We ran r2SCAN+U on CrTi17O36 (Cm) (remark: the magnetic order is undecided) and found that its magnetic moment is 0.04 μB per atom.

When FeNi2Te (I4/mmm) is calculated with r²SCAN, the volume is 16.8 Å³ per atom.

We ran r2SCAN+rVV10 on Ca2Hg2N (R-3m) and found that its magnetic moment is 0.00 μB per atom.

We ran r2SCAN+rVV10 on Ba2LaCu4 (R-3m) and found that its volume is 28.3 Å³ per atom.